Calculated properties

| Formula | Symmetry | System | Method | Remark | Result |
|---|---|---|---|---|---|
| ThCr2Si2-type Co2NpSi2 | - | - | PBEsol+SOC | not the ground state | density of states within about 0.2 eV of the Fermi level 1.570 states/eV per atom; largest spin moment on one atom 2.824 μB; largest orbital moment on one atom, in size 2.836 μB |
| tetragonal yttrium dicarbide | I4/mmm | +1% strain applied along the [110] axis | DFT (PBEsol) | - | density of states within about 0.2 eV of the Fermi level 0.248 states/eV per atom; mean Fermi velocity 9.481 10⁵ m/s; energy relative to the unstrained cell 0.532 meV/atom; uniaxial stress, positive in tension 2.133 GPa |
| Fe2CrSi3 | Cmmm | - | HSE06 hybrid DFT | - | density of states within about 0.2 eV of the Fermi level 0.218 states/eV per atom; spin polarisation near the Fermi level -8.56 %; largest spin moment on one atom 2.286 μB |
| W2NiCoP4 | P-3m1 | [0001], [1-100] shear strain component = +3% | r2SCAN meta-GGA | - | density of states within about 0.2 eV of the Fermi level 0.309 states/eV per atom; energy relative to the unstrained cell 6.095 meV/atom; shear stress 4.955 GPa |
| GeSi7 | R-3m | - | LDA+SOC | - | density of states within about 0.2 eV of the Fermi level 0.443 states/eV per atom |
| Pt2Mo | Immm | - | DFT-LDA | - | density of states within about 0.2 eV of the Fermi level 0.609 states/eV per atom; mean Fermi velocity 5.375 10⁵ m/s |
| Ca3Ag2Ga | P4/mmm | +2% biaxial strain in the (100) plane, other dimensions held | DFT (PBEsol) | - | density of states within about 0.2 eV of the Fermi level 0.619 states/eV per atom; energy relative to the unstrained cell 5.940 meV/atom; mean in-plane stress, positive in tension 1.883 GPa |
| Cu5Al | P2/m | - | DFT (PBEsol) | - | density of states within about 0.2 eV of the Fermi level 0.292 states/eV per atom; shear modulus (Hill average) 49.40 GPa; Young's modulus (Hill average) 133.9 GPa; Poisson's ratio (Hill average) 0.356; longitudinal speed of sound in a polycrystal 5.229 km/s; transverse speed of sound in a polycrystal 2.474 km/s |